* LuTiTaO$_6$ (lutetium titanium tantalum oxide) in P2$_1$/c: r²SCAN B$_0$ 194 GPa
* Y$_5$Si$_3$ (yttrium silicide) in P6$_3$/mcm, (11$\bar{2}$2) surface plane: r²SCAN+rVV10 surface energy σ 1.40 J/m2
* Ni$_7$Ge (nickel germanide) in Fm$\bar{3}$m, (100) surface plane: r²SCAN surface energy σ 2.33 J/m2
* Sc$_2$ZrN$_3$ (scandium zirconium nitride) in I4/mmm, (001) surface plane: r²SCAN (remark: on (001), N next to Sc, H to N and Sc) ΔE‡_diss(NH$_3$*, r²SCAN) 0.59 eV, TS energy for NH$_3$ bond scission calculated with the r2SCAN meta-GGA -0.05 eV
* Mg-Au-Zn compound Mg$_3$Au$_2$Zn in P$\bar{3}$m1, (10$\bar{1}$2) surface plane: r²SCAN WF 3.99 eV
* NbTlOI$_4$ in C2: optB86b-vdW mass density 6.09 g/cm3, signed distance to the hull of all other phases (positive above) -8 meV/atom
* zinc-blende GaAs in F-43m, Ti on Ga's site: the study of a defect (r²SCAN, against HSE06's band edges) defect formation energy for a midgap Fermi level, minimized over the allowed atomic chemical potentials 1.73 eV
* CaZn$_2$N$_2$ (calcium zinc nitride) in P$\bar{3}$m1: a search for surface states (r²SCAN) (remark: may differ on a face or cut of like energy) theoretical surface E$_g$ with a semi-local functional 1.07 eV
* MnP$_4$O$_{11}$ in P2$_1$/c: r²SCAN+U (remark: the magnetic order is undecided) maximum local magnetic moment 4.29 μB, net magnetization 0.00 T, lowest energy among non-FM spin configurations, referenced to FM 0.0 meV per magnetic atom
* ZrTa$_5$C$_5$ (zirconium tantalum carbide) in Cm, (021) surface plane, sites: 2: the study of adsorption in the RPA (on RPBE's orbitals and structures) RPA site-preference energy of CO (top minus best other site) 0.21 eV
* Al7HfTa16O48 in Fmmm: r²SCANh net spin moment 0.01 μB/atom
* paratellurite (tellurium dioxide): r²SCAN net spin moment 0.00 μB/atom
* LiAg7Zn16Al8O32 in I-42m: r²SCANh net spin moment 0.00 μB/atom
* PbPt2O4 in P-1: r²SCAN volume 13.3 Å³ per atom
* Cu$_{72}$SnSi$_{23}$ (copper tin silicide) in P$\bar{6}$m2: r²SCAN net spin moment 0.00 μB/atom
* Ga$_4$HgAs$_4$Se in R3m: TASK theoretical difference between the minimum direct gap and the fundamental gap with the TASK functional 0.00 eV